Computed values

monoclinic Ba₂SrNBi [P2/m, monoclinic], Ge on the Bi site, 1 of 6 replaced
functional: PET-OMat-S (machine-learned potential)
energy of substitution: 1.6 eV